Task: estimate the r2SCAN+D4 result for Bi2Se3 in C2/m.
Answer: ρ 7.44 g cm⁻³ and energy above the convex hull of competing phases 62 meV/atom
When Bi2Se3 (paraguanajuatite, R-3m) is measured, the density is 7.704 g/cm³ (X-ray density from synthetic cell, X-ray cell).

Q: What does r2SCAN give for LuCo2PH in Cmcm?
A: The ρ is 9.60 g cm⁻³, the cohesive energy per atom is 4.60 eV/atom and the electronic density of states at the Fermi level N(EF) is 0.42 per eV per atom.

Q: What does r2SCAN give for MnPd2Zn in P4/mmm?
A: The magnetic moment per atom is 0.00 μB per atom.

Q: What does r2SCAN give for Li2PtBi in F-43m?
A: The heat of formation is -0.56 eV/atom.